Simulation summary

Calculations on a surface Zn atom (bonded to 3 F and O, and to Cl of the adsorbate; 1.4 Å below the adsorbate-free surface's top heavy atom) beside intact adsorbed HfCl4 on fluorinated wurtzite ZnO(10-10), with 11.9 F per nm² (coverage 0.75 per nm²) with PBEsol ΔSCF on r2SCAN+rVV10 geometries (remark: its lab check passed, but had no case like this; the surface is metastable, as it has a lower form; its calibration, in a metal, may not carry over; at best metastable, as a reacted form is lower; a bond of the surface opens) yield a BE(Zn 2p3/2) relative to E_vac of the surface prior to adsorption (single-line experimental calibration) of 1028.08 eV.